| Compound | Space group | Case | Functional | Remark | Result |
|---|---|---|---|---|---|
| F6Pb2Zn | I4/mmm | - | v2-sregTM | - | electron effective mass 0.78 m_e |
| Hg3CdS4 | Amm2 | on the lattice of Hg3ZnS4 | hybrid DFT (HSE06) | - | calculated smallest direct gap 0.908 eV |
| CuFeO3SeSr2 | P4/nmm | lattice parameters set to Ca2CuFeO3Se values | DFT-PBEsol | - | magnetic moment 0.5 μB/atom |
| LaO4W | I41/a | - | DFT (r2SCAN) | - | calculated band gap 0.0 eV |
| CdSe4Te2Zn5 | P31m | (0001)-plane biaxial strain: +1.6%, cell clamped out of plane | vdW-DF3-opt2 | - | calculated smallest direct gap 0.627 eV |
| CdB2Te4 | I422 | on the lattice of PbB2Te4 | DFT-PBEsol | - | density of states within about 0.2 eV of the Fermi level 0.166 states/eV per atom |
| GaRbTe2 | Ama2 | - | TASK | - | electron effective mass 1.11 m_e |
| BiCs2S4Y | P2/m | - | DFT-PBEsol | - | bulk modulus 44 GPa |
| Hf2SSe3 | - | sheet | DFT-PBEsol | - | ionization potential 5.6 eV |
| Co6NiRh3Ru4 | Pm | - | DFT (r2SCAN) | doubtful | volume 13 Å³/atom |
| GeNi4TiZn2 | P4/mmm | - | hybrid DFT (HSE06) | - | formation energy -0.3 eV/atom |
| Cu3Fe5 | R-3m | - | EAM (force field) | - | elastic constant C44 30.50 GPa; Poisson's ratio (Hill average) 0.379; longitudinal speed of sound in a polycrystal 4.554 km/s; transverse speed of sound in a polycrystal 2.009 km/s; elastic Debye temperature 295.8 K |